Relaxed structures from a DFT study of the reaction SiH2Cl2* → SiHCl2* + H* on Si-terminated NbSi2(10-12) precovered with 5.2 I per nm²

They can include metastable forms and reference structures, such as a clean host or a free molecule. Learned potentials proposed many of the starting structures, and made any amorphous part.

A slab (I8Nb27Si60), relaxed in rev-vdW-DF2 with the first 45 atoms held:
95
Lattice="14.3393 0 0 -4.658 10.7008 0 0 0 25" pbc="T T F"
Si 10.837 1.617 6
Si 6.56 2.243 6.037
Si -0.275 5.184 6
Si 9.787 5.81 6.037
Si 2.952 8.751 6
Si -1.325 9.377 6.037
Si 13.782 0.504 6.487
Si 2.67 4.071 6.487
Si 5.897 7.638 6.487
Nb 8.364 0.541 6.881
Si 4.105 1.081 6.863
Nb 11.592 4.108 6.881
Si 7.332 4.648 6.863
Nb 0.479 7.674 6.881
Si 10.559 8.215 6.863
Nb 0.284 2.986 7.313
Nb 3.511 6.553 7.313
Nb 6.738 10.12 7.313
Nb 1.702 0.082 7.744
Nb 4.929 3.648 7.744
Nb 8.156 7.215 7.744
Si 9.119 3.031 7.763
Si -1.993 6.598 7.763
Si 1.234 10.165 7.763
Si 12.238 1.901 8.138
Si 1.126 5.468 8.138
Si 4.353 9.035 8.138
Si 6.803 2.023 8.588
Si 2.526 2.649 8.626
Si 10.03 5.59 8.588
Si 5.753 6.216 8.626
Si -1.082 9.157 8.588
Si 8.981 9.783 8.626
Si 9.748 0.911 9.076
Si -1.364 4.478 9.076
Si 1.863 8.045 9.076
Nb 4.331 0.947 9.47
Si 0.071 1.487 9.451
Nb 7.558 4.514 9.47
Si 3.298 5.054 9.451
Nb 10.785 8.081 9.47
Si 6.525 8.621 9.451
Nb 10.589 3.393 9.901
Nb -0.523 6.96 9.901
Nb 2.704 10.526 9.901
Nb 12.007 0.505 10.286
Si 5.098 3.434 10.329
Nb 0.903 4.067 10.285
Si 8.324 6.993 10.335
Nb 4.128 7.634 10.287
Si -2.794 10.568 10.332
Si 8.216 2.304 10.7
Si 11.446 5.861 10.704
Si 0.342 9.43 10.709
Si 12.839 3.078 11.156
Si 1.725 6.638 11.157
Si 9.142 9.546 11.245
Si 4.947 10.203 11.152
Si 2.692 2.419 11.255
Si 5.91 5.974 11.264
Si 5.739 1.313 11.75
Si 8.937 4.858 11.755
Si -2.155 8.438 11.762
Nb 0.273 1.4 12.002
Nb 3.504 4.956 11.997
Nb 6.729 8.521 12.002
Si 10.451 1.853 12.141
Si -0.642 5.428 12.186
Si 2.6 8.995 12.19
Nb 3.356 0.208 12.441
Nb 6.606 3.753 12.431
Nb 9.807 7.335 12.456
Nb 8.02 0.854 12.846
Nb 11.213 4.387 12.805
Nb 0.122 7.952 12.847
Si 12.263 0.376 12.903
Si 1.14 3.917 12.913
Si 4.397 7.477 12.91
Si 4.23 2.767 13.125
Si 7.462 6.315 13.117
Si -3.664 9.898 13.108
Si -2.201 6.671 13.545
Si 1.035 10.257 13.516
Si 9.051 3.174 13.629
Si 2.123 6.451 13.736
Si 5.357 10.064 13.738
Si 13.101 2.834 13.763
I 3.135 1.528 15.112
I 9.617 8.695 15.116
I 6.655 4.977 15.169
I 6.92 0.486 15.557
I -0.92 7.605 15.572
I -0.825 2.257 16.203
I 2.632 5.833 16.15
I 5.768 9.361 16.15
